Ta5VN6 (space group P-6) by r²SCAN → lattice constant a 5.172 Å, lattice constant c 5.743 Å, density 12.98 g/cm³, mean distance to the nearest neighbour 2.070 Å, shortest distance from N to its first shell of neighbours 2.033 Å, longest distance from N to its first shell of neighbours 2.164 Å
Ga4BAs5 (space group R3m) by PET-OMAD-S (machine-learned potential) → energy of formation -0.13 eV per atom
WSeO6, nanosheet by PBEsol (remark: doubtful) → work function 8.98 eV
Mg3Zn2Se5 (space group Immm) by PBEsol → density 5.096 g/cm³, mean distance to the nearest neighbour 2.657 Å, lattice constant a 3.807 Å, lattice constant b 5.383 Å, lattice constant c 19.03 Å, mean distance from the Se site to its 6 nearest neighbours 2.692 Å
HfSnO4 (space group Cmmm), +2.4% biaxial strain parallel to (001) by GW (G0W0@PBE) → calculated band gap 3.80 eV
Ba3HfTi2O9 (space group Pmm2) by r²SCAN (remark: doubtful) → hole mass (harmonic mean over directions) 1.303 m_e
Ge2Zn2SeTe3 (space group P4/mmm), on the lattice of Ge2Sn2SeTe3 by PBE (remark: doubtful) → density of states within about 0.2 eV of the Fermi level 0.334 states/eV per atom
Ta2WCN2 (space group P-6m2) by PET-OMat-S (machine-learned potential) → volume 10.9 Å³ per atom